With HSE06+D3, we obtain for LuSbCl6 (C2) an average of the 2 shortest interatomic distances from the Cl site of 2.628 Å.